Task: estimate the DFT-HSE06 result for a neutral Sb antisite on the In site (site 3 of 3) in As2In5Sb3 (C2/m) (30-atom cell).
Answer: density of states N(E) averaged over approximately EF ± 0.4 eV 0.416 states/eV per atom

Q: What does DFT-HSE06 give for a neutral Ta vacancy in TaNbC (P3m1) (27-atom cell)?
A: The density of states N(E) averaged over approximately EF ± 0.4 eV is 0.290 states/eV per atom.